r2SCAN run on In3AgLa in I4mm, no. 107 finished: C11 = 94.5 GPa, C12 = 44.9 GPa, C13 = 52.4 GPa, C33 = 104 GPa, C44 = 32.7 GPa, C66 = 35.9 GPa
r2SCAN run on In4Pd2LaBa in Amm2, no. 38 finished: mean atoms-in-molecules (AIM) basin volume for Ba = 26.2 Å³, mean atoms-in-molecules (AIM) basin volume for La = 24.9 Å³, mean atoms-in-molecules (AIM) basin volume for Pd = 23.8 Å³, mean atoms-in-molecules (AIM) basin volume for In = 25.9 Å³
r2SCAN run on Sc2FeRu5Si2 in P4/mbm finished: Vzz(Sc) = -2.60 ×10²¹ V/m², scandium electric field gradient (EFG) asymmetry parameter = 0.54, size of the Sc NMR quadrupolar coupling CQ = 13.8 MHz, highest ν_NQR(Sc) = 2.87 MHz, Vzz(Si) = 0.63 ×10²¹ V/m², silicon electric field gradient (EFG) asymmetry parameter = 0.43
r2SCAN run on Zr5GeSb3 in P63/mcm finished: free-carrier plasma energy without interband screening = 2.76 eV, lowest principal unscreened plasma frequency = 2.47 eV, first (lowest) plasmon energy = 17.64 eV, plasmonic FOM (−Re ε/Im ε) at 633 nm = 0.13, solar absorptance αs (opaque) = 43 %, visible transmittance T_vis at a film thickness of 10 nm = 29 %
r2SCAN run on Zr6As2N in C2/m, no. 12 finished: volume = 19 Å3/atom
r2SCAN run on ScRuIr2B in P4/mmm finished: first-neighbor distance r(Ir–B) = 2.04 Å, first-neighbor distance r(Ru–B) = 2.07 Å, first-neighbor distance r(Sc–Ru) = 2.89 Å
r2SCAN run on IrMn4Zr5 in P4/mmm, no. 123 finished: width of the hyperbolic region = 0.00 eV, interband ε2 averaged over 800–2500 nm = 39
r2SCAN run on Zn3Pd4Hf in Pmma, no. 51 finished: DOS at the Fermi level = 0.28 per eV per atom
r2SCAN run on Ga2ZnMg3Y3 in P-62m, no. 189 finished: (ρλ)_max (worst transport axis) = 57.0 ×10⁻¹⁶ Ω m²
r2SCAN+U run on CrFe3Zn2O8 in R-3m, no. 166 finished: μ_0M_s = 0.94 T
r2SCAN+U shifted to the HSE06 gap run on wolframite-type ReMnO4 finished: refractive index at 19° from [001] at a wavelength of 589 nm = 1.80, refractive index at 589 nm for light polarized at 5° to b = 2.61, index of refraction at 589 nm along a principal axis tilted 21° from a = 2.74
r2SCAN run on InAgSrBa in Amm2, no. 38 finished: volume = 37 Å3/atom
r2SCAN run on FeCo3Al4 in P4/mmm finished: volume = 12 Å3/atom
r2SCAN run on Y3Ba3NaSi6O20 in Ama2, no. 40 finished: energy spacing of the two uppermost valence bands = 0.00 eV
r2SCAN run on Pd14CrSc in P4/mmm, no. 123 finished: Sc 3d contribution to N(EF) in states per eV per Sc atom = 0.14, Cr 3d contribution to N(EF) in states per eV per Cr atom = 1.88, Pd 4d contribution to N(EF) in states per eV per Pd atom = 1.17
r2SCAN run on RuMgY2C in P4/mmm, no. 123 finished: C_abs/V of a small sphere in water (400–700 nm) = 17 μm²/μm³, C_abs/V of a small sphere in water (700–1350 nm) = 4.8 μm²/μm³
r2SCAN run on RuNiMg2Ge2 in Ibam, no. 72 finished: first-neighbor distance r(Ni–Ge) = 2.43 Å, first-neighbor distance r(Ru–Ge) = 2.46 Å, first-neighbor distance r(Mg–Ge) = 2.75 Å
r2SCAN+rVV10 run on Sn2KSe4 in Cm, no. 8 finished: C44 = 5.7 GPa, C55 = 5.7 GPa, C66 = 10.9 GPa, C15 = 0.0 GPa, C25 = -2.4 GPa, C35 = -1.7 GPa
r2SCAN+rVV10 run on TlAuI3 in C2/m finished: energy spacing of the two uppermost valence bands = 0.12 eV
r2SCAN run on Sn2La8Ge in C2/m, no. 12 finished: total spin moment (SOC included) = 1.18 μB per formula unit
r2SCAN run on In2Pt3Ba in P6/mmm, no. 191 finished: interband part of Im ε(ω) at a photon energy of 3 eV = 5.4, interband part of Im ε(ω) at a photon energy of 5 eV = 6.8
r2SCAN+rVV10 run on Y6BiSb3Se2 in C2/m finished: 5s orbital population per Sb atom (occupied states) = 1.5, occupied Sb 5s band center relative to the Fermi level = -9.85 eV, 5p orbital population per Sb atom (occupied states) = 3.9, occupied Sb 5p band center relative to the Fermi level = -2.94 eV, 4p orbital population per Se atom (occupied states) = 4.7, occupied Se 4p band center relative to the Fermi level = -4.88 eV
HSE06 run on K8Pd3H8 in C2/m finished: computed Eg (direct) = 1.53 eV, computed fundamental gap including spin–orbit effects = 1.51 eV
r2SCAN+rVV10 run on Ag3Sm2CsTe5 in Cmcm, no. 63 (remark: 4f levels left out) finished: computed Eg (direct) = 1.34 eV, computed fundamental gap including spin–orbit effects = 1.01 eV, computed smallest direct gap including spin–orbit coupling (SOC) = 1.15 eV
r2SCAN run on RuPaAsH in P4/nmm, no. 129 finished: ħω_p = 3.33 eV, rms band velocity at the Fermi level = 3.13 ×10⁵ m/s, ρ0λ product = 14.9 ×10⁻¹⁶ Ω m², lowest free-carrier plasma energy = 2.85 eV, largest principal plasma frequency = 3.54 eV, ρλ product along the best axis = 13.2 ×10⁻¹⁶ Ω m²
r2SCAN run on Ga4Zn3Ba in P4/mmm, no. 123 finished: mean atoms-in-molecules (AIM) basin volume for Ba = 25.6 Å³, mean atoms-in-molecules (AIM) basin volume for Zn = 18.3 Å³, mean atoms-in-molecules (AIM) basin volume for Ga = 20.2 Å³
r2SCAN run on AuCoZr2 in Amm2, no. 38 finished: net magnetic moment μ = 0.0 μ_B/atom
r2SCAN run on Pd4Ti3Sb4 in I-42m, no. 121 finished: 3d orbital population per Ti atom (occupied states) = 2.8, occupied Ti 3d band centre relative to the VBM = -1.79 eV, 4d orbital population per Pd atom (occupied states) = 9.2, occupied Pd 4d band centre relative to the VBM = -3.93 eV, 5s orbital population per Sb atom (occupied states) = 1.6, occupied Sb 5s band centre relative to the VBM = -9.64 eV
r2SCAN run on InRuMg2 in Imm2, no. 44 finished: C_abs/V of a small sphere in water (400–700 nm) = 9.6 μm²/μm³, C_abs/V of a small sphere in water (700–1350 nm) = 3.5 μm²/μm³
r2SCAN run on K2Cu3Se4O12 in P-1, no. 2 finished: volume = 15 Å3/atom
r2SCAN run on Pd6AuAs in C2/m finished: 4d orbital population per Pd atom (occupied states) = 9.3, occupied Pd 4d band center relative to the Fermi level = -2.54 eV, 5d orbital population per Au atom (occupied states) = 9.7, occupied Au 5d band center relative to the Fermi level = -4.06 eV, 4s orbital population per As atom (occupied states) = 1.6, occupied As 4s band center relative to the Fermi level = -11.99 eV
r2SCAN run on BaCu2SnGe in P4/nmm finished: E_form = -0.3 eV atom⁻¹